{"compound": "two-step (AB) thermal ALD of Mo on single-crystal Mo(110), A = MoO2Cl2, B = (CH3)3CNH2", "system": "doses: 10 Pa for 2 s then 100 Pa for 10 s, with 5 s purges", "method": "a mean-field microkinetic model on optB88-vdW//rev-vdW-DF2 (worse than guessing on published processes)", "remark": "this model missed its lab check; saturation is unsure, as dense layers rebuild the surface; no growth of Mo; that may be false, as this functional puts deposition too far uphill; not yet steady", "net growth per cycle (GPC) of Mo at 100 °C [atoms/nm²]": 0.00}
{"compound": "amorphous HfO2 with 6.7 OH per nm²", "system": "reaction O-H* + SiMe2(nBu)(NMe2) → O-SiMe2(nBu)* + HNMe2 (SiMe2(nBu)(NMe2) = butyl(dimethylamino)dimethylsilane), 1.19 nm² cell, gas at 10 Pa", "method": "transition-state theory on HSE06-D3(BJ)//r²SCAN+rVV10", "remark": "r2SCAN+rVV10 missed its lab check on sticking probabilities; crowded by its periodic images; one patch of a glass that a learned potential made", "log10 of net reaction events per site per second at 150 °C, disregarding competing reactions": -2.9, "log10 of net reaction events per site per second at 250 °C, disregarding competing reactions": -2.2, "log10 of net reaction events per site per second at 350 °C, disregarding competing reactions": -2.6, "log10 of net reaction events per site per second at 450 °C, disregarding competing reactions": -2.8}
{"compound": "gas-phase reaction AlBr3(C2H4) → AlBr3 + C2H4", "method": "ωB97M-V//PBE0-D3(BJ)", "remark": "this method missed its lab check", "bond dissociation energy at 298 K (as an enthalpy) [kJ mol⁻¹]": 51.7, "Gibbs energy change on reaction at 298 K and 1 bar [kJ mol⁻¹]": 12, "Gibbs energy change on reaction at 500 K and 1 bar [kJ mol⁻¹]": -17, "Gibbs energy change on reaction at 700 K and 1 bar [kJ mol⁻¹]": -45}
{"compound": "substitutional Cl on the Ni site at the Σ7(321)[-111] symmetric tilt grain boundary in CsCl-type NiAl", "system": "1.09 solute atoms per nm²", "method": "DFT (r2SCAN)", "shortest Cl-Al contact [angstrom]": 2.26, "shortest Cl-Ni contact [angstrom]": 2.32, "Bader charge on the chlorine solute [e]": -1.06, "segregation-induced normal expansion of the grain boundary, relative to the undecorated boundary [angstrom]": 0.19}
{"compound": "4H-SiC", "space_group": "P63mc", "system": "pair made of the Si vacancy and a substitutional Ti impurity at the Si site (VSi–TiSi), 4H polytype, charge -2, spin 1, on the hexagonal site of Si and the quasi-cubic site of Si, about Cs symmetry, nucleus: Si with 4 C at 1.83 to 1.91 Å, 1.83 Å from the atom with the most spin, mean of 2 alike, the highest in isotropic coupling's size of 3 such", "method": "PBEsol on HSE06 geometries", "remark": "the isotropic part lacks core polarization", "²⁹Si Fermi contact term [MHz]": 9.72, "silicon-29 dipolar hyperfine coupling constant (A∥ − A_iso)/2 [MHz]": 0.04}
{"compound": "ZnO:Mo (P6₃mc) with [Mo] = 8.8×10²⁰ cm⁻³ (2.08% of Zn sites)", "system": "periodic array of neutral dopants, at the undoped r2SCAN lattice", "method": "DFT (r2SCAN)", "remark": "the same calculation in HSE06 missed its lab check", "[m_opt(SOC) − m_opt(no SOC)]/m_opt(no SOC) for the rigid-band pristine host with the same number of electrons [%]": 0.0}
{"compound": "reaction cyclo[C(CH2CH3)CH2CH2CHCH]* → EtCpH* + H* on Ru(10-11)", "system": "EtCpH: 1-ethylcyclopentadiene", "method": "harmonic transition-state theory on optB88-vdW//rev-vdW-DF2", "remark": "the same calculation in rev-vdW-DF2 missed its lab check on barriers", "log10 of the forward rate constant in s⁻¹ at 200 °C": 12.4, "log10 of the forward rate constant in s⁻¹ at 300 °C": 12.6, "log10 of the forward rate constant in s⁻¹ at 400 °C": 12.7, "log10(k_rev/s⁻¹) at 300 °C, per site at unit coverages": 7.4}
{"compound": "gas-phase silylation Ni(CH2CHCH2)Cp + SiH2Cl2 → Ni(SiHCl2)Cp + CH3CHCH2", "method": "ωB97X-D3(BJ)", "H-C distance (new bond, second product) [angstrom]": 1.10, "second-product Mayer bond order for the newly created H–C bond": 0.96}